Calculated properties

Rb2CoF6 (Fm-3m) (-3.6% uniaxial strain along [001]) was studied in MACE-MPA-0 (machine-learned potential), where its total energy per atom referenced to zero strain equals 2.237 meV/atom and its axial stress under uniaxial loading (tensile positive) equals -0.942 GPa.
ZnCd<sub>4</sub>S<sub>5</sub> (I-4m2) (biaxial ε<sub>∥</sub> = -1.6%, (001) plane) was studied in PET-MAD-S 1.6 (machine-learned potential), where its total energy per atom referenced to zero strain equals 2.106 meV/atom and its mean in-plane stress (negative in compression) equals -0.887 GPa.
Within r²SCAN, AlZnCoBa (R3m) (biaxial ε<sub>∥</sub> = +4.5%, (11-20) plane) (remark: doubtful) is found to have a total energy per atom referenced to zero strain of 28.58 meV/atom.
Within r²SCAN, Ta7Mo (P4/mmm) (-1% biaxial strain in the (001) plane) (remark: doubtful) is found to have a total energy per atom referenced to zero strain of 2.866 meV/atom.